{"formula": "hexagonal ScCaKF6", "sg": "P-6", "xc": "PET-MAD-S 1.6 (machine-learned potential)", "formation energy from the elements [eV/atom]": -4.0}